| crystal | system | theory | remark | energy relative to the bulk β (C2/m) phase and free H$_2$O at 0 K [meV per cation] |
|---|---|---|---|---|
| freestanding 6-cation-layer (100) slab cleaved from bulk C2/m β-Ga$_2$O$_3$ | indexed on a 12.2 × 3.0 × 5.8 Å cell, 2×1 cell, with 5 H2O taken up on each face per 35 Å² cell | r2SCAN+rVV10 | not checked against measurements | -181.0 |